transition-state theory on rev-vdW-DF2//r2SCAN+rVV10 gives Si2H6 adsorbed on silicon (100) surface, 2×1 dimer reconstruction, with one chlorine atom on each dimer atom (1.18 nm² cell, gas at 10 Pa) (remark: not checked against measurements; a lower, reacted state exists) a log10 of the equilibrium site occupancy (fraction of sites) by the intact molecule at 250 °C, neglecting reactions of -9.2.

transition-state theory on optB88-vdW//r2SCAN+rVV10 gives (cyclopentadienyl)tris(dimethylamido)zirconium adsorbed on amorphous HfO₂ with 6.7×10¹⁴ OH/cm² (1.19 nm² cell, gas at 10 Pa) (remark: not checked against measurements; includes a rearrangement of the surface; one patch of a glass that a learned potential made) a log10 of the equilibrium site occupancy (fraction of sites) by the intact molecule at 250 °C, neglecting reactions of -2.5.

transition-state theory on r2SCAN+rVV10 gives SiH3(NSi2H6) adsorbed on a full inhibitor layer of aniline (bound by aniline → C6H6N* + ½ H2; 2.0 per nm²), less one molecule per cell, on pristine W(110) (1.48 nm² cell, gas at 10 Pa) (remark: not checked against measurements; with estimated vibrations) a log10 of the equilibrium site occupancy (fraction of sites) by the intact molecule at 250 °C, neglecting reactions of 0.0.

transition-state theory on optB88-vdW//r2SCAN+rVV10 gives MoF6 adsorbed on a full inhibitor layer of trimethoxy(propyl)silane (bound by Si(nPr)(OMe)3 + H* → SiC5H13O2* + CH4O; 2.8 per nm²) on amorphous SiO₂ with 4.1×10¹⁴ OH/cm² (1.45 nm² cell, gas at 10 Pa) (remark: not checked against measurements; one patch of a glass that a learned potential made; the slab has a lower form; with estimated vibrations) a log10 of the equilibrium site occupancy (fraction of sites) by the intact molecule at 400 °C, neglecting reactions of -9.4.

transition-state theory on optB88-vdW//r2SCAN+rVV10 predicts that bis(cyclopentadienyl)dimethylhafnium adsorbed on a full inhibitor layer of butanal (bound by butanal → C4H8O*; 0.9 per nm²) on amorphous Si₃N₄ film surface with NH₂ and NH site densities of 4.3 and 4.3 nm⁻², respectively (1.16 nm² cell, gas at 10 Pa) (remark: not checked against measurements; one patch of a glass that a learned potential made; the slab has a lower form; with estimated vibrations) has a log10 of the equilibrium site occupancy (fraction of sites) by the intact molecule at 250 °C, neglecting reactions of -4.2.

transition-state theory on rev-vdW-DF2//r2SCAN+rVV10 gives WF6 adsorbed on amorphous Al₂O₃ with 7.2×10¹⁴ OH/cm² (1.11 nm² cell, gas at 10 Pa) (remark: not checked against measurements; includes a surface proton's move; one patch of a glass that a learned potential made; the slab has a lower form) a log10 of the equilibrium site occupancy (fraction of sites) by the intact molecule at 250 °C, neglecting reactions of -2.1.

transition-state theory on r2SCAN+rVV10 predicts that tetrakis(dimethylamido)hafnium adsorbed on hydroxylated w-ZnO(0001) with 5.6 bridging OH nm⁻² (1.08 nm² cell, gas at 10 Pa) (remark: not checked against measurements; includes a rearrangement of the surface; the polar slab has an unscreened field) has a log10 of the equilibrium site occupancy (fraction of sites) by the intact molecule at 250 °C, neglecting reactions of 0.0.

transition-state theory on r2SCAN+rVV10 gives dicarbonyl(cyclopentadienyl)(ethyl)ruthenium adsorbed on AlN(0001) with 3/4 ML NH₂ and 1/4 ML NH₃ on the top-layer Al atoms (1.00 nm² cell, gas at 10 Pa) (remark: not checked against measurements; the polar slab has an unscreened field) a log10 of the equilibrium site occupancy (fraction of sites) by the intact molecule at 250 °C, neglecting reactions of -8.3.